According to r2SCAN meta-GGA, V4O9Br (space group No. 8) (intermediate pair configuration) has a net spin magnetic moment per cell of 2 μB and a largest local magnetic moment (spin contribution) of 0.567 μB.
According to HISS, a substitutional Fe impurity at the Te site in Pt3TeSSe4 (space group No. 156) (1/4 substitution) has a net spin magnetic moment per cell of 2.221 μB and a largest local magnetic moment (spin contribution) of 3.474 μB.
At the DFT-LDA level, a neutral H interstitial defect in ordered ZnSe0.125Te0.875 (space group No. 156) (48 atoms/cell) (remark: doubtful: the moment doesn't fit the electron count, so bands are partly filled on this k-mesh) shows a net spin magnetic moment per cell of 0.584 μB and a largest local magnetic moment (spin contribution) of 0.147 μB.
According to AM05, a substitutional Ta impurity at the Zn site in orthorhombic CZSiS (1/4 substitution) has a net spin magnetic moment per cell of 0.997 μB and a largest local magnetic moment (spin contribution) of 0.574 μB.
According to DFT (PBEsol), Al substituting for Zn (site 1 of 2) in MgZnSe2 (space group Cm) (under +0.8% of biaxial strain in the (10-10) plane ({211} on the underlying cubic axes), 1 in 8) (remark: doubtful) has a net spin magnetic moment per cell of 0.209 μB and a largest local magnetic moment (spin contribution) of 0.017 μB.
According to r2SCAN meta-GGA, a substitutional Sn impurity at the Ga site (site 1 of 2) in defect chalcopyrite manganese gallium sulfide (1/10 substitution) has a net spin magnetic moment per cell of 24 μB and a largest local magnetic moment (spin contribution) of 4.377 μB.
At the r2SCAN meta-GGA level, a neutral Y-on-Hf antisite in MgY2HfO6 (space group R3) (40-atom cell) shows a net spin magnetic moment per cell of 1 μB and a largest local magnetic moment (spin contribution) of 0.136 μB.
At the r2SCAN meta-GGA level, a neutral Si-on-Mn antisite in MnAlSi (space group No. 62) (24 atoms/cell) (remark: doubtful: the moment doesn't fit the electron count, so bands are partly filled on this k-mesh) shows a net spin magnetic moment per cell of 2.577 μB and a largest local magnetic moment (spin contribution) of 1.253 μB.